1. missing O atom with H added, near the boundary of amorphous La2O3 on amorphous SiO2, 0.5 Å into the amorphous La2O3 from interface 1: r²SCAN (remark: one site in one model; not checked against measurements) binding energy (positive if bound) relative to interstitial H 3.5 Å into the amorphous SiO2, Fermi level at mid-gap of amorphous La2O3 1.28 eV